DFT results

Task: estimate the one-shot HSE06 on r2SCAN+rVV10 orbitals and geometries result for the 6-cation-layer free-standing (10-10) slab of hexagonal wurtzite ZnO (P63mc) (2×1 cell, bare, doped with 1 In for Zn and 1 N for O per 34 Å² cell, dopants in the second cation layer) (remark: the same calculation in r2SCAN+rVV10 missed its lab check).
Answer: E_seg(In) vs. slab center, negative means segregation is favored -0.123 eV per In

Task: estimate the LDA on r2SCAN+rVV10 geometries result for a Pca2_1 Hf0.5Zr0.5O2 (100) slab in vacuum (6 cation layers) (polar axis c, Hf and Zr in alternate planes, 1×2 cell, bare, doped with 2 In for Hf and 1 O vacancy per 51 Å² cell, dopants in the second cation layer at the face with the lower vacuum level before doping) (remark: the same calculation in r2SCAN+rVV10 missed its lab check; the doped film is only metastable with the dopants in the middle; includes a rearrangement of a face with the dopants in the middle).
Answer: E_seg(In) vs. slab center, negative means segregation is favored -0.162 eV per In